DFT results

| Compound | Space group | Functional | Result |
|---|---|---|---|
| MnO$_8$TaV$_2$ | Cmmm | r2SCAN meta-GGA | shortest V–O distance 1.89 Å; shortest Mn–O distance 1.95 Å; shortest Ta–O distance 1.95 Å |
| AlH$_8$LiN$_4$ | P2$_1$/c | r²SCAN+rVV10 | shortest N–H distance 1.01 Å; shortest Al–N distance 1.86 Å; shortest Li–N distance 2.05 Å |